DFT results

reaction Ru(CH2CHCHCH2)(PhEt)(g) + 2 (CH3)3CNH2(g) → Ru(s) + 9 C2H4(g) + 2 HCN(g), PhEt: ethylbenzene / RPBE//rev-vdW-DF2 (remark: this method missed its lab check, putting depositions too far uphill) / E_elec(products) − E_elec(reactants): 6.96 eV / Gibbs free energy change at 200 °C for gaseous reactants and products each at 1 bar: -0.22 eV / Gibbs free energy change at 300 °C for gaseous reactants and products each at 1 bar: -1.55 eV / Gibbs free energy change at 400 °C for gaseous reactants and products each at 1 bar: -2.86 eV
the reaction Mo(CO)6(g) + 3 O2(g) → Mo(s) + 6 CO2(g) / RPBE//rev-vdW-DF2 (remark: this method missed its lab check, putting depositions too far uphill) / E_elec(products) − E_elec(reactants): -13.82 eV / Gibbs free energy change at 200 °C for gaseous reactants and products each at 1 bar: -14.49 eV / Gibbs free energy change at 300 °C for gaseous reactants and products each at 1 bar: -14.65 eV / Gibbs free energy change at 400 °C for gaseous reactants and products each at 1 bar: -14.82 eV
process that consumes RhH(CO)4(g) and 2 H2O2(g) and evolves 4 CO2(g) and 5/2 H2(g) per atom of solid rhodium deposited / optB88-vdW//rev-vdW-DF2 (remark: this method missed its lab check, putting depositions too far uphill) / E_elec(products) − E_elec(reactants): -7.67 eV / Gibbs free energy change at 200 °C for gaseous reactants and products each at 1 bar: -9.61 eV / Gibbs free energy change at 300 °C for gaseous reactants and products each at 1 bar: -9.94 eV / Gibbs free energy change at 400 °C for gaseous reactants and products each at 1 bar: -10.26 eV
net ALD reaction Ni(CH2CHCH2)2(g) + 2 SiH4(g) → NiSi2(s) + 6 H2(g) + 3 C2H2(g) / r2SCAN+rVV10//rev-vdW-DF2 (remark: this method missed its lab check, putting depositions too far uphill) / E_elec(products) − E_elec(reactants): 5.23 eV / Gibbs free energy change at 200 °C for gaseous reactants and products each at 1 bar: 0.85 eV / Gibbs free energy change at 300 °C for gaseous reactants and products each at 1 bar: 0.08 eV / Gibbs free energy change at 400 °C for gaseous reactants and products each at 1 bar: -0.70 eV